{"compound": "reaction HI* → H* + I* on Ru(0001) precovered with 1.3 hfac per nm²", "system": "1.59 nm² cell, hfac: hexafluoroacetylacetonate", "method": "harmonic transition-state theory on rev-vdW-DF2", "remark": "this method missed its lab check on clean surfaces' barriers; the saddle is mainly another motion than the bond's breaking", "log10 of the forward rate constant in s⁻¹ (200 °C)": 12.4, "log10 of the forward rate constant in s⁻¹ (300 °C)": 12.5, "log10 of the forward rate constant in s⁻¹ (400 °C)": 12.5, "log10 of the backward rate constant in s⁻¹ (300 °C, per site at unit coverages)": -6.1}
{"compound": "surface reaction MoCl₄_ads → MoCl₃_ads + Cl_ads on tetragonal MoSi₂(110) terminated by both Mo and Si atoms", "method": "harmonic transition-state theory on optB88-vdW//rev-vdW-DF2", "remark": "the same calculation in rev-vdW-DF2 missed its lab check on barriers", "log10 of the forward rate constant in s⁻¹ (200 °C)": 6.6, "log10 of the forward rate constant in s⁻¹ (300 °C)": 7.8, "log10 of the forward rate constant in s⁻¹ (400 °C)": 8.6, "log10 of the backward rate constant in s⁻¹ (300 °C, per site at unit coverages)": 9.6, "log10 of the reaction probability per collision from the gas (300 °C)": 0.0}
{"compound": "reaction Rh(C2H4)2(acac)* → Rh(CH3C(O)CHC(CH2)O)(C2H4)2* + H* on Rh(211) precovered with 1.7 acac per nm²", "system": "1.78 nm² cell, acac: acetylacetonate", "method": "harmonic transition-state theory on r2SCAN+rVV10//rev-vdW-DF2", "remark": "the same calculation in rev-vdW-DF2 missed its lab check on clean surfaces' barriers; the slab's lower magnetic state isn't used; may be too fast, as any rise to the separated fragments isn't counted", "log10 of the forward rate constant in s⁻¹ (200 °C)": 7.0, "log10 of the forward rate constant in s⁻¹ (300 °C)": 8.1, "log10 of the forward rate constant in s⁻¹ (400 °C)": 8.9}
{"compound": "the reaction HCOOH* → COOH* + H* on Mo(321) precovered with 2.7 CH2CHCH2 per nm²", "system": "1.11 nm² cell", "method": "harmonic transition-state theory on rev-vdW-DF2", "remark": "this method missed its lab check on clean surfaces' barriers; the barrier may be too high, as the path starts above the reactants' lowest state", "log10 of the forward rate constant in s⁻¹ (200 °C)": 7.7, "log10 of the forward rate constant in s⁻¹ (300 °C)": 8.7, "log10 of the forward rate constant in s⁻¹ (400 °C)": 9.4, "log10 of the backward rate constant in s⁻¹ (300 °C, per site at unit coverages)": 3.1}
{"compound": "dissociation of adsorbed HCOOH into adsorbed HCOO and H on CO-precovered Ir(211) (9.1 CO per nm²)", "system": "1.09 nm² cell", "method": "harmonic transition-state theory on rev-vdW-DF2", "remark": "this method missed its lab check on clean surfaces' barriers", "log10 of the forward rate constant in s⁻¹ (200 °C)": 10.1, "log10 of the forward rate constant in s⁻¹ (300 °C)": 10.6, "log10 of the forward rate constant in s⁻¹ (400 °C)": 11.0, "log10 of the backward rate constant in s⁻¹ (300 °C, per site at unit coverages)": 5.2}